Simulation summary

According to r2SCAN+D3(BJ)-ATM, SeO2 (selenium dioxide) (#92) (remark: doubtful: it includes the strain energy of another functional's geometry) has a formation energy from the elements of -0.7 eV atom⁻¹. In experiments on SeO2 (P42/mbc), the formation enthalpy is -0.77853 eV/atom (298 K). According to PBEsol, AlNb (#65) has a formation energy from the elements of -0.3 eV atom⁻¹. According to PET-OMat-S (machine-learned potential), Ga5AlAs6 (C222) has a formation energy from the elements of -0.4 eV atom⁻¹. At the MACE-MPA-0 (machine-learned potential) level, Ag2CuPt (#99) shows a formation energy from the elements of 0.0 eV atom⁻¹. According to LDA, CoMn2Ni (P4/mmm) (remark: not the ground state; doubtful) has a formation energy from the elements of 0.0 eV atom⁻¹. At the BEEF-vdW level, InZn2Cu3Hf3Mg3 (#44) shows a formation energy from the elements of -0.1 eV atom⁻¹. At the WC level, TiMoSi3C5 (P3m1) (remark: doubtful: it includes the strain energy of another functional's geometry) shows a formation energy from the elements of 0.0 eV atom⁻¹. At the r2SCAN+SOC level, Ga2AgLiS4 (#82) shows a formation energy from the elements of -0.9 eV atom⁻¹. At the r2SCAN+rVV10 level, Cu4BaAs2 (#166) (remark: doubtful: it includes the strain energy of another functional's geometry) shows a formation energy from the elements of -0.4 eV atom⁻¹. According to r2SCAN, PdCoMn4 (#123) (remark: doubtful: it relaxed to a cell whose proportions differ from the given one's by over 8%) has a formation energy from the elements of -0.1 eV atom⁻¹. At the TM level, Sn3S2Se2Te2 (#156) (remark: doubtful: it includes the strain energy of another functional's geometry) shows a formation energy from the elements of -0.4 eV atom⁻¹. According to BLYP, ZnPdYSi2 (#119) (remark: doubtful: it includes the strain energy of another functional's geometry) has a formation energy from the elements of -0.6 eV atom⁻¹. According to r2SCAN, Al2Ga2B2Sb3P3 (#5) has a formation energy from the elements of -0.1 eV atom⁻¹. At the r2SCAN level, PtNbHf2 (#225) shows a formation energy from the elements of -0.5 eV atom⁻¹. At the HSE06 level, ZnNbTi2 (#225) (remark: doubtful: it includes the strain energy of another functional's geometry) shows a formation energy from the elements of 0.0 eV atom⁻¹. At the LDA level, Ba2ZrSnO6 (Fm-3m) shows a formation energy from the elements of -3.2 eV atom⁻¹. According to LDA, Mg2SiO4 (magnesium orthosilicate) (#164) (remark: doubtful: it includes the strain energy of another functional's geometry) has a formation energy from the elements of -3.2 eV atom⁻¹. Measurements on Mg2SiO4 (forsterite, Pnma) find a formation enthalpy of -2176.9 kJ/mol (298 K). At the r2SCAN level, Al2MoNaF6 (#225) shows a formation energy from the elements of -2.1 eV atom⁻¹. According to PET-OMAD-S (machine-learned potential), Cu2CaGeTe4 (I-42m) has a formation energy from the elements of -0.3 eV atom⁻¹. At the HSE06 level, Ag4BaSb2 (#166) shows a formation energy from the elements of -0.4 eV atom⁻¹. According to r2SCAN, LaSbO4 (lanthanum orthoantimonate) (#15) has a formation energy from the elements of -2.5 eV atom⁻¹. According to r2SCAN+rVV10, Ti2VHfS8 (#156) has a formation energy from the elements of -1.5 eV atom⁻¹. At the mBEEF level, NbPdGe (P63/mmc) shows a formation energy from the elements of -0.5 eV atom⁻¹. At the SevenNet-l3i5 (machine-learned potential) level, Zn6NbZrY4 (#12) shows a formation energy from the elements of -0.3 eV atom⁻¹. At the PBEsol level, Ra3Sr3Se2O4 (P-1) shows a formation energy from the elements of -2.3 eV atom⁻¹. At the r2SCAN+D4 level, Cd4Zn2SeS3Te2 (C2) shows a formation energy from the elements of -0.7 eV atom⁻¹. According to SevenNet-l3i5 (machine-learned potential), Mo2Ge (#164) has a formation energy from the elements of -0.1 eV atom⁻¹. According to PET-MAD-S 1.6+D3(BJ) (machine-learned potential), In2AsBi (#122) has a formation energy from the elements of -0.2 eV atom⁻¹. According to TM, HfMg2O4 (#12) has a formation energy from the elements of -3.1 eV atom⁻¹. At the HSE06 level, AuTi4AsO2 (#187) (remark: doubtful: it includes the strain energy of another functional's geometry) shows a formation energy from the elements of -1.5 eV atom⁻¹. At the r2SCAN level, Al5PAsSb3 (#160) shows a formation energy from the elements of -0.4 eV atom⁻¹. At the PBEsol level, PtRu3 (Pm-3m) shows a formation energy from the elements of 0.1 eV atom⁻¹.